{"formula": "GaN", "sg": "F-43m", "case": "intrinsic SF on (111), periodic images 44 Å apart", "xc": "HSE06 on r²SCAN geometries", "computed band gap of the unfaulted crystal [eV]": 3.017}
{"formula": "Os", "sg": "P63/mmc", "case": "freestanding 0.69-nm-thick (11-20)-oriented thin film, 5 monolayers", "xc": "RPBE on rescaled r²SCAN geometries", "density of states at the Fermi level [states/(eV atom)]": 1.35}
{"formula": "splitting of surface-bound HfNF into surface-bound HfF and one nitrogen adatom on the hafnium/nitrogen-terminated (100) face of HfN", "xc": "rev-vdW-DF2", "remark": "this method missed its lab check; the saddle has no imaginary mode on a rigid slab; the program warned about an electronic state", "reaction barrier measured from the adsorbed reactant [eV]": 3.17}
{"formula": "CCHCHC adsorbed on Al/Ir-terminated IrAl(110)", "xc": "r²SCAN+rVV10//rev-vdW-DF2", "remark": "the same calculation in rev-vdW-DF2 missed its lab check", "E_form using CH4 gas and H2 gas as references [eV]": 5.66}
{"formula": "aqueous cleavage of the Si-O bond of Si(OH)2F-OSiH3 (a cluster model of SiO2) by water (helped by NH4⁺)", "case": "3 extra explicit H2O, [etchant] = 1 M, associative pathway", "xc": "B3LYP-D4/C-PCM", "remark": "this method missed its lab check", "Gibbs free energy increase at 25 °C between the two points that define the ωB97M-V barrier [kJ mol⁻¹]": 64.0}
{"formula": "elementary step SiH2Cl* → SiHCl* + H* on the Si-terminated (210) surface of HfSi (cell with b < c < a)", "xc": "harmonic transition-state theory on optB88-vdW//rev-vdW-DF2", "remark": "the same calculation in rev-vdW-DF2 missed its lab check on barriers", "log10(kf/s⁻¹) at 200 °C": 9.6, "log10(kf/s⁻¹) at 300 °C": 10.2, "log10(kf/s⁻¹) at 400 °C": 10.7, "log10 of the reverse reaction rate per site in s⁻¹ at unit coverages and 300 °C": 10.5}
{"formula": "reaction Ni(acac)2(g) + 2 SiH3Cl(g) → NiSi2(s) + 2 CH3C(O)CHCCH2(g) + H2(g) + 2 HCl(g) + 2 H2O(g)", "case": "acac: acetylacetonate", "xc": "ωB97M-V with measured sublimation enthalpies and rev-vdW-DF2's formation energy of the solid", "remark": "this method missed its lab check", "ΔH_rxn(298 K) [eV]": 3.08}
{"formula": "[SbCl3(H2O)] in aqueous solution", "case": "sawhorse geometry, spin singlet", "xc": "ωB97M-V/SMD//B3LYP-D4 with no outer waters", "smallest Sb–Cl Wiberg bond index (WBI)": 0.69, "maximum Sb–Cl Wiberg bond index": 0.79, "Sb–O(H2O) WBI": 0.16}
{"formula": "the aqueous cleavage of the Si-O bond of Si(OPO(OH)2)(OSiH3)2-OSiH3 (a cluster model of SiO2) by F⁻", "case": "3 further explicit waters, etchant at 1 mol/L, associative path", "xc": "ωB97M-V/SMD//B3LYP-D4", "remark": "this method missed its lab check; the change with temperature is unreliable", "effective activation Gibbs energy at 80 °C (maximum rise above the lowest preceding minimum, reactants included) [kJ mol⁻¹]": 24.6, "log10 of the Eyring rate constant per bond (s⁻¹) at 80 °C and 1 M etchant": 9.2}
{"formula": "clean Si(111)-2×2 with adatoms", "case": "band of the rock of SiH2 bonded to C and Si (mixed with the motion of the slab's own bonds; one mode per cell) at the reacting site after the step SiH3CH3(g) → SiH2CH3* + H* (at an adatom and the nearest rest atom (bare Si and bare Si)), supercell cross-section 1.5 nm²", "xc": "r²SCAN+rVV10", "remark": "the product may have lower forms", "ν̃_harm [cm⁻¹]": 444}
{"formula": "SiO2/Si0.75Ge0.25(110) stack with the Si0.75Ge0.25 coherently strained to silicon", "case": "Si atom (bonded to 4 O at 1.57 to 1.81 Å; 0.0 Å from the defect's centre; 4.0 Å into the amorphous SiO2 from the interface) at a Si dangling bond (backed by three O) (charge +1; 4.0 Å into the amorphous SiO2 from the interface) in a stack", "xc": "hybrid DFT (HSE06)", "remark": "one small model of the interface; atoms move off their sites", "ground-state IAO charge of Si [e]": 1.84}
{"formula": "Be atom inserted into amorphous Si3N4", "case": "charge +1 e, most stable site in each amorphous cell, cell-averaged", "xc": "DFT (r2SCAN)", "remark": "this method missed its lab check; a learned potential made the glass; the guest binds to a flaw of the glass in some cells; charge or spin leaves the guest in some cells", "nearest-neighbor distance of Be [angstrom]": 1.64}
{"formula": "amorphous ternary oxide containing indium and gallium in a mole ratio of 1 to 1", "case": "O atom (bonded to 1 In and 2 Ga; 3.10 Å from the defect) at interstitial H (charge +1; as a hydroxyl; nearest metals In at 2.7 Å, Ga at 2.7 Å, In at 2.7 Å, Ga at 2.8 Å and In at 2.9 Å)", "xc": "DFT (r2SCAN)", "remark": "such values missed their lab check; a learned potential made the glass; includes a lasting rearrangement of the glass", "C_Q(¹⁷O) [MHz]": 3.65, "EFG tensor asymmetry": 0.13}
{"formula": "gas-phase DEA reaction HfF2(NH3) + e⁻ → HfF(NH3)⁻ + F", "xc": "r²SCAN-D4//ωB97X-D3(BJ)", "remark": "not checked against measurements; the spin-orbit correction may lower a closed shell slightly too much; a ground state's spin is unsure", "minimum energy thermochemically required for the reaction at 0 K [eV]": 6.62}
{"formula": "reaction intermediate of Al(CH3)2Cl + Zn(C2H5)2 → Al(C2H5)(CH3)2 + Zn(C2H5)Cl (ligand exchange, gas phase)", "case": "singlet state, after bond formation but before bond cleavage", "xc": "ωB97M-V//ωB97X-D3(BJ)", "remark": "not checked against measurements", "enthalpy at 298 K with respect to the infinitely separated reactants [kJ mol⁻¹]": -64.5}
{"formula": "Cl/W(110) with 3.5 Cl atoms nm⁻² adsorbed on the originally clean surface", "case": "0.85 nm^2 surface supercell", "xc": "r²SCAN+rVV10", "remark": "from a provisional projection", "mean Cl-W ICOHP for added Cl bonded to 3 W [eV]": -2.22, "average Cl–W ICOBI of added Cl atoms coordinated to 3 W": 0.31}
{"formula": "MgF2(110)", "case": "reaction Mg(NH3)* + NH3(g) → Mg(NH3)2* at a top Mg atom (originally bonded to 5 F), 1.58 nm² cell", "xc": "HSE06-D3(BJ)//r²SCAN+rVV10", "remark": "not checked against measurements; a state may be metastable", "ΔE of ligand uptake [eV]": -0.03}
{"formula": "gas-phase reaction InH2Et → InH3 + C2H4", "xc": "PBE0-D3(BJ)", "remark": "not checked against measurements", "ΔH_rxn at 298 K [kJ mol⁻¹]": 111.8, "ΔrS(298 K, 1 bar) [J/(mol K)]": 123}
{"formula": "F on O's site in amorphous In2O3", "case": "at an O site originally bonded to In at 2.04 Å, In at 2.05 Å, In at 2.10 Å, Fermi level at the conduction band minimum, against ½F2 and ½O2", "xc": "DFT (r2SCAN)", "remark": "a learned potential made the glass; not checked against measurements; one site in one model; may include the glass's own relaxation", "defect formation energy, q = +1 [eV]": -1.49}
{"formula": "reaction SiOCH(CH2N(CH3)2)(CH3)* → dmap* + Si* on Ni-terminated δ-Ni2Si(100) (axes b < a < c)", "case": "dmap: 1-dimethylamino-2-propoxide", "xc": "harmonic transition-state theory on optB88-vdW//rev-vdW-DF2", "remark": "the same calculation in rev-vdW-DF2 missed its lab check on barriers; the surface itself rearranges; the saddle has no imaginary mode on a rigid slab", "log10 of the reverse reaction rate per site in s⁻¹ at unit coverages and 300 °C": 6.0}
{"formula": "gas-phase reaction InMe2(NEt2) → InMe2(NHEt) + C2H4", "xc": "r²SCAN-D4//PBE0-D3(BJ)", "remark": "not checked against measurements", "ΔH_rxn at 298 K [kJ mol⁻¹]": 78.5}
{"formula": "Ga,Sc-codoped m-ZrO2 (P21/c), 6.25% Ga and 6.25% Sc per cation site, compensating V_O on 3.12% of O sites", "case": "fully relaxed, single Zr28Ga2Sc2O62 SQS", "xc": "hybrid DFT (HSE06)", "remark": "not checked against measurements", "tr(ε∞)/3": 4.40}
{"formula": "one Nb atom on free-standing pristine monolayer 1T-ZrS2", "case": "at the transition state for passing through", "xc": "r²SCAN+rVV10", "structural deformation energy of the sheet [eV]": 6.37}
{"formula": "beta-Si3N4", "sg": "P63/m", "case": "Sb on Si's site, net spin 0 μB at charge +1 and 1 μB at charge 0", "xc": "DD-r²SCAN", "remark": "one charge is never the lowest (negative U); such values missed their lab check", "ΔE_rel at q = +1, initial geometry q = 0 [eV]": 1.38, "Huang–Rhys factor on the q = +1 potential energy surface, starting from the q = 0 structure": 30, "effective phonon frequency ħΩ for charge state +1 in the +1/0 configuration coordinate diagram [meV]": 41, "ΔE_rel at q = 0, initial geometry q = +1 [eV]": 1.29, "Huang–Rhys factor on the q = 0 potential energy surface, starting from the q = +1 structure": 28, "effective phonon frequency ħΩ for charge state 0 in the +1/0 configuration coordinate diagram [meV]": 41}